First-principles data

Calculations on Zr12(CN)C7N4 in P3m1 (no spin) with r2SCAN meta-GGA yield a D_calc of 6.62 g/cm3, an E_coh per atom of 7.35 eV per atom and a density of states at the Fermi energy of 0.18 per eV per atom.
Calculations on Ba5Tl2I2 in Cmce with r2SCAN+rVV10 yield a D_calc of 5.74 g/cm3, a formation energy with respect to competing phases of -11 meV/atom and an E_coh per atom of 3.09 eV per atom.
Calculations on W8Cr in R-3 with r2SCAN meta-GGA yield a D_calc of 18.16 g/cm3, a formation energy with respect to competing phases of 67 meV/atom, an E_coh per atom of 7.40 eV per atom and a density of states at the Fermi energy of 0.42 per eV per atom.
Calculations on Heusler LiNi2Ge in Fm-3m with r2SCAN meta-GGA yield a D_calc of 7.38 g/cm3, a formation energy with respect to competing phases of 6 meV/atom, an E_coh per atom of 4.01 eV per atom and a density of states at the Fermi energy of 0.59 per eV per atom.
With r2SCAN meta-GGA, we obtain for MgCdSi2P4 in I-4 a D_calc of 3.13 g/cm3, a formation energy with respect to competing phases of -2 meV/atom and an E_coh per atom of 3.62 eV per atom.
Calculations on Ba3Pd2As3 in Cmcm with r2SCAN+rVV10 yield a D_calc of 6.52 g/cm3, a formation energy with respect to competing phases of 28 meV/atom, an E_coh per atom of 4.20 eV per atom and a density of states at the Fermi energy of 0.27 per eV per atom.
Calculations on AgAu5Si in P4/mmm with r2SCAN meta-GGA yield a D_calc of 15.14 g/cm3, a formation energy with respect to competing phases of 6 meV/atom, an E_coh per atom of 3.56 eV per atom and a density of states at the Fermi energy of 0.29 per eV per atom.
Calculations on scheelite-type yttrium vanadate with r2SCAN meta-GGA yield a D_calc of 4.78 g/cm3, a formation energy with respect to competing phases of 24 meV/atom and an E_coh per atom of 6.63 eV per atom. Experiment gives YVO4 (zircon, I41/amd) a density of 4.23 g/cm³ (single crystal).